{"compound": "BaBi₂K₄", "space_group": "R3m, no. 160", "method": "DFT (r2SCAN)", "total magnetic moment per atom [μB/atom]": 0.00}
{"compound": "Ca₂CdO₄Sr", "space_group": "Cmmm, no. 65", "method": "DFT (r2SCAN)", "electron DOS mass [m0]": 0.347, "smallest principal value of the conduction-band effective mass tensor [m0]": 0.345, "heaviest principal electron mass [m0]": 0.359, "splitting between the lowest and next conduction bands at the conduction band minimum [eV]": 1.16, "density of states effective mass of holes mdh [m0]": 4.673, "smallest principal effective mass of holes [m0]": 0.851}
{"compound": "N₂SnSr", "space_group": "P6₃/mmc, no. 194", "method": "DFT (r2SCAN)", "total magnetic moment per atom [μB/atom]": 0.00}
{"compound": "MgSb₂Sn₂", "space_group": "R3̄m, no. 166", "method": "a learned potential, Reuss's bound at 300 K, on a structure that the potential relaxed and DFT didn't", "bulk modulus in the Reuss approximation at 300 K computed with a machine-learned force field [GPa]": 43.9}
{"compound": "CaHgLi", "space_group": "Imm2, no. 44", "system": "wavelength: 633, thickness: 10", "method": "PBEsol, from the optical spectrum", "intraband plasma energy ħω_p [eV]": 4.49}
{"compound": "AgRbTe", "space_group": "P6₃/mmc, no. 194", "method": "r2SCAN+rVV10", "atomic volume [Å3/atom]": 33.4}
{"compound": "BeLiNiSi", "space_group": "F4̄3m, no. 216", "method": "DFT (r2SCAN)", "ΔE vs. competing phases [meV per atom]": 47, "total density of states (TDOS) at EF [per eV per atom]": 0.23}
{"compound": "AuCd-type IrMo", "method": "DFT (PBEsol)", "ωln [meV]": 20.9, "London magnetic penetration depth of the defect-free crystal [nm]": 34, "coherence length ξ of the defect-free superconductor [nm]": 591, "spread of SC gap Δ(k) over the FS [%]": 79, "λ⟨ω²⟩ [meV²]": 228}